DFT results

Crystal & System & Functional & Remark & Result \\
\hline
β-Si$_{3}$N$_{4}$ & C$_{N}$–H$_{i}$, defect charge 0, Cs point symmetry & RPBE at r²SCAN's lattice & - & d(C–H) at the defect 1.111 Å \\
pristine RuAl(110) & C atom (in C5H5Mg; bonded to H, 2 C and Mg; one of 5 alike) of reacted MgCp2 (split into C5H5Mg (on Al and Ru) and C5H5 (on Ru)), adsorption density 1.00 nm⁻² & r²SCAN+rVV10 & other products may be lower & length of the C–H bond 1.08 Å; C–C bond length 1.42 Å; length of the C–Mg bond 2.35 Å; Δz above the uppermost heavy atom of the adsorbate-free surface 4.0 Å \\